| crystal | space group | theory | result |
|---|---|---|---|
| ZrTaAlC | P-3m1 | r2SCAN | formation energy -0.6 eV/atom |
| VCrCo2 | P4/mmm | r2SCAN | avg. Bader vol. (V) 9.8 Å³; avg. Bader vol. (Cr) 10.6 Å³; avg. Bader vol. (Co) 13.4 Å³ |
| La6NSe3S2 | C2/m | r²SCAN+rVV10 | ε″ (interband, 0.5 eV) 83; ε″ (interband, 0.75 eV) 43; ε″ (interband, 1 eV) 20; ε″ (interband, 1.25 eV) 8.3; ε″ (interband, 1.5 eV) 4.2; ε″ (interband, 2 eV) 2.0 |
| TiV4Al5 | P4/mmm | r2SCAN | Ti 3d contribution to N(EF) in states per eV per Ti atom 0.72; V 3d contribution to N(EF) in states per eV per V atom 0.77; Al 3p contribution to N(EF) in states per eV per Al atom 0.12 |
| Rb5NbO4F2 | Amm2 | r²SCAN+SOC | SOC-induced valence-band spin splitting 1 meV; conduction-electron spin splitting 0.00 meV |
| Ta4NiGa | I422 | r2SCAN | density of states at the Fermi level with spin-orbit coupling 0.87 per eV per atom |
| CrRh | Pmma | r2SCAN | Cr 3d contribution to N(EF) in states per eV per Cr atom 0.82; Rh 4d contribution to N(EF) in states per eV per Rh atom 0.67 |
| Y3Pd2Al7 | R-3m | r2SCAN | Re εr at 633 nm wavelength 5.7; ε″(633 nm) 19 |
| TlCaCrF6 | Imma | r²SCAN+U | mean atomic volume 15 Å³/atom |
| MgSi16O32 | P2/m | r2SCAN | modulus of elasticity in shear 21.2 GPa; E 46.8 GPa; negative ratio of transverse to axial strain 0.10; density 1.98 g cm⁻³; bulk modulus of elasticity 18.4 GPa; universal anisotropy factor AU 7.8 |
| ZrAgAl2 | P4/mmm | r2SCAN | avg. Bader vol. (Zr) 15.8 Å³; avg. Bader vol. (Ag) 22.1 Å³; avg. Bader vol. (Al) 16.4 Å³ |
| C3Se2Cl4 | P2_1/m | r²SCAN+rVV10 | effective hole mass parallel to b 0.53 m_0; hole mass along an axis tilted 2° from [101] 3.9 m_0; hole mass along an axis tilted 27° from [10−1] 23 m_0 |